Computed values

Ag7Pd2 (I4/mmm) by PET-OMat-S (machine-learned potential) => G_Hill 29.28 GPa, Young's modulus (Voigt–Reuss–Hill average) 80.09 GPa, C11 141.8 GPa, C12 65.69 GPa, C13 93.96 GPa, C33 118.5 GPa
ScTiPbN (P3̄m1) by PET-MAD-S 1.6 (machine-learned potential) => G_Hill 69.40 GPa, Young's modulus (Voigt–Reuss–Hill average) 172.8 GPa, C11 218.1 GPa, C12 82.95 GPa, C13 51.62 GPa, C33 211.1 GPa
Be₂Ge₂PSbAs₂ (P1), ordering with P1 symmetry, 58% of pairs unlike by MACE-MPA-0 (machine-learned potential) => G_Hill 36.11 GPa, Young's modulus (Voigt–Reuss–Hill average) 92.17 GPa, max. Γ phonon freq. (computed cell) 539.4 1/cm, configurational energy (C2 ordering taken as zero) 18.08 meV atom⁻¹, νH 0.276, polycrystalline P-wave velocity 5.007 km s⁻¹
Fe₂PtPd₃Ir₂ (Pmmm) by PET-OMat-S (machine-learned potential) => G_Hill 90.22 GPa, Young's modulus (Voigt–Reuss–Hill average) 231.7 GPa, νH 0.284, polycrystalline P-wave velocity 4.538 km s⁻¹, S-wave velocity of the polycrystalline material 2.492 km s⁻¹, Debye temperature from elastic constants 339.7 K
Ba2CaTe3 (P-3m1) by SevenNet-0+D3(BJ) (machine-learned potential) => G_Hill 15.99 GPa, Young's modulus (Voigt–Reuss–Hill average) 41.65 GPa, C11 53.47 GPa, C12 23.27 GPa, C13 27.69 GPa, C33 52.37 GPa
TeSe (P1) by DFT (PBEsol) => G_Hill 22.83 GPa, Young's modulus (Voigt–Reuss–Hill average) 56.41 GPa, νH 0.235, polycrystalline P-wave velocity 3.249 km s⁻¹, S-wave velocity of the polycrystalline material 1.912 km s⁻¹, Debye temperature from elastic constants 209.1 K
CoNi₃PbGe (P3m1) by MACE-MPA-0 (machine-learned potential) => G_Hill 23.89 GPa, Young's modulus (Voigt–Reuss–Hill average) 65.81 GPa, C11 205.1 GPa, C12 108.0 GPa, C13 91.31 GPa, C33 70.42 GPa
Mg₂NiCu₃ (R3̄m) by PET-OMat-S (machine-learned potential) => G_Hill 44.77 GPa, Young's modulus (Voigt–Reuss–Hill average) 116.9 GPa, C11 165.7 GPa, C12 71.01 GPa, C13 63.79 GPa, C33 172.5 GPa
SrB₂PtO₆ (R3̄) by SevenNet-0 (machine-learned potential) => G_Hill 41.76 GPa, Young's modulus (Voigt–Reuss–Hill average) 110.7 GPa, C11 209.5 GPa, C12 85.83 GPa, C13 73.67 GPa, C33 115.2 GPa
In₆N₃PAs₂ (P3m1), ordering with P3m1 symmetry, 17% of pairs unlike by PET-MAD-S 1.6 (machine-learned potential) => G_Hill 33.47 GPa, Young's modulus (Voigt–Reuss–Hill average) 88.70 GPa, C11 129.7 GPa, C12 59.52 GPa, C13 57.05 GPa, C33 156.5 GPa
InTeF (P-1) by PET-MAD-S 1.6+D3(BJ) (machine-learned potential) => G_Hill 10.60 GPa, Young's modulus (Voigt–Reuss–Hill average) 26.82 GPa, νH 0.265
MoNiCu₅ (Cm) by PET-OMat-S (machine-learned potential) => G_Hill 47.55 GPa, Young's modulus (Voigt–Reuss–Hill average) 130.3 GPa, νH 0.370, polycrystalline P-wave velocity 5.031 km s⁻¹, S-wave velocity of the polycrystalline material 2.282 km s⁻¹, Debye temperature from elastic constants 332.1 K
CrCu₃ (I4/mmm) by PET-OMat-S (machine-learned potential) => G_Hill 49.51 GPa, Young's modulus (Voigt–Reuss–Hill average) 130.2 GPa, max. Γ phonon freq. (computed cell) 253.0 1/cm, νH 0.314, polycrystalline P-wave velocity 4.785 km s⁻¹, S-wave velocity of the polycrystalline material 2.490 km s⁻¹
Au₂InSb (P1̄) by PET-OMat-S (machine-learned potential) => G_Hill 16.05 GPa, Young's modulus (Voigt–Reuss–Hill average) 44.53 GPa, max. Γ phonon freq. (computed cell) 132.6 1/cm, configurational energy (Pm ordering taken as zero) -4.059 meV atom⁻¹, νH 0.387, polycrystalline P-wave velocity 2.758 km s⁻¹
Ta3PdAu2Zn6 (Cmmm) by PET-OMat-S (machine-learned potential) => G_Hill 48.37 GPa, Young's modulus (Voigt–Reuss–Hill average) 129.9 GPa, νH 0.343, polycrystalline P-wave velocity 4.029 km s⁻¹, S-wave velocity of the polycrystalline material 1.968 km s⁻¹, Debye temperature from elastic constants 261.7 K
RuPd₃Ir₂Si₃ (Amm2) by PET-OMat-S (machine-learned potential) => G_Hill 48.23 GPa, Young's modulus (Voigt–Reuss–Hill average) 134.3 GPa, νH 0.392, polycrystalline P-wave velocity 4.880 km s⁻¹, S-wave velocity of the polycrystalline material 2.054 km s⁻¹, Debye temperature from elastic constants 284.6 K
BaIn₂O₄ (R3̄m) by HSE06+D3 => G_Hill 30.13 GPa, Young's modulus (Voigt–Reuss–Hill average) 82.06 GPa, C11 113.3 GPa, C12 74.38 GPa, C13 87.75 GPa, C33 212.2 GPa
ThBi (P63/mmc) by HSE06 hybrid DFT => G_Hill 29.63 GPa, Young's modulus (Voigt–Reuss–Hill average) 78.19 GPa, total energy with respect to the CsCl structure type -8.21 meV atom⁻¹, νH 0.320, polycrystalline P-wave velocity 3.252 km s⁻¹, S-wave velocity of the polycrystalline material 1.675 km s⁻¹
K₂Sb₂SSe₃ (P1) by SevenNet-l3i5 (machine-learned potential) => G_Hill 5.16 GPa, Young's modulus (Voigt–Reuss–Hill average) 13.42 GPa, νH 0.300, polycrystalline P-wave velocity 2.245 km s⁻¹, S-wave velocity of the polycrystalline material 1.200 km s⁻¹, Debye temperature from elastic constants 122.9 K
Pb₅C₃Ge₂ (P3m1) by PET-MAD-S 1.6 (machine-learned potential) => G_Hill 24.92 GPa, Young's modulus (Voigt–Reuss–Hill average) 65.22 GPa, C11 88.56 GPa, C12 37.53 GPa, C13 39.84 GPa, C33 100.0 GPa
In3GaAs3Sb (Amm2) by SOGGA11 => G_Hill 18.47 GPa, Young's modulus (Voigt–Reuss–Hill average) 49.78 GPa, νH 0.347, hardness (Vickers, empirical estimate) 2.789 GPa, polycrystalline P-wave velocity 3.807 km s⁻¹, S-wave velocity of the polycrystalline material 1.840 km s⁻¹
C24H10F24N10Co2 (P-1) by r2SCAN+rVV10 => G_Hill 5.57 GPa, Young's modulus (Voigt–Reuss–Hill average) 14.45 GPa, νH 0.298
Zn₃Hg₅Se₄Te₄ (P3m1), ordering with Cm symmetry, 50% of pairs unlike by PET-MAD-S 1.6 (machine-learned potential) => G_Hill 15.89 GPa, Young's modulus (Voigt–Reuss–Hill average) 42.72 GPa, energy relative to the Cm ordering with 58% unlike pairs -6.172 meV atom⁻¹, νH 0.345, polycrystalline P-wave velocity 3.086 km s⁻¹, S-wave velocity of the polycrystalline material 1.503 km s⁻¹
ZrTiTa2Nb4Ge4 (Pmm2) by MACE-MPA-0 (machine-learned potential) => G_Hill 62.08 GPa, Young's modulus (Voigt–Reuss–Hill average) 165.3 GPa, νH 0.331, polycrystalline P-wave velocity 5.179 km s⁻¹, S-wave velocity of the polycrystalline material 2.602 km s⁻¹, Debye temperature from elastic constants 334.3 K
B₂Al₃InN₆ (P1) by PET-OMAD-S (machine-learned potential) => G_Hill 126.1 GPa, Young's modulus (Voigt–Reuss–Hill average) 316.1 GPa, νH 0.253, polycrystalline P-wave velocity 9.284 km s⁻¹, S-wave velocity of the polycrystalline material 5.337 km s⁻¹, Debye temperature from elastic constants 835.6 K
MnZnF₄ (P1̄) by PET-OMat-S (machine-learned potential) (remark: not the ground state) => G_Hill 28.04 GPa, Young's modulus (Voigt–Reuss–Hill average) 75.54 GPa, max. Γ phonon freq. (computed cell) 460.6 1/cm, configurational energy (Pnc2 ordering taken as zero) 1.351 meV atom⁻¹, νH 0.347, polycrystalline P-wave velocity 5.304 km s⁻¹
WAsS₅ (C2/c) by DFT (PBEsol) => G_Hill 18.40 GPa, Young's modulus (Voigt–Reuss–Hill average) 46.51 GPa, νH 0.264, polycrystalline P-wave velocity 3.518 km s⁻¹, S-wave velocity of the polycrystalline material 1.993 km s⁻¹, Debye temperature from elastic constants 237.4 K
Cs₂MgSnS₄ (I4̄2m) by PET-MAD-S 1.6 (machine-learned potential) => G_Hill 14.37 GPa, Young's modulus (Voigt–Reuss–Hill average) 36.08 GPa, C11 45.61 GPa, C12 8.39 GPa, C13 7.35 GPa, C33 94.99 GPa
ScPt₂Cd (P4/mmm) by r2SCAN meta-GGA (remark: doubtful: differences from other cells or methods may come from unequal k-meshes, smearings or other settings) => G_Hill 44.73 GPa, Young's modulus (Voigt–Reuss–Hill average) 122.5 GPa, C11 193.5 GPa, C12 117.4 GPa, C13 145.8 GPa, C33 218.5 GPa
Nb₄WB₆ (Cmmm) by PET-OMat-S (machine-learned potential) => G_Hill 181.2 GPa, Young's modulus (Voigt–Reuss–Hill average) 443.0 GPa, νH 0.222, polycrystalline P-wave velocity 7.649 km s⁻¹, S-wave velocity of the polycrystalline material 4.570 km s⁻¹, Debye temperature from elastic constants 681.4 K
Sr₆N₂BiP (Fm3̄m) by PET-OMAD-S+D3(BJ) (machine-learned potential) => G_Hill 47.82 GPa, Young's modulus (Voigt–Reuss–Hill average) 109.3 GPa, C11 128.7 GPa, C12 12.12 GPa, C44 41.87 GPa, νH 0.143
Fe₇Co₂Al₃ (C2/m) by PET-OMat-S (machine-learned potential) => G_Hill 72.67 GPa, Young's modulus (Voigt–Reuss–Hill average) 190.2 GPa, νH 0.309, polycrystalline P-wave velocity 6.114 km s⁻¹, S-wave velocity of the polycrystalline material 3.215 km s⁻¹, Debye temperature from elastic constants 472.7 K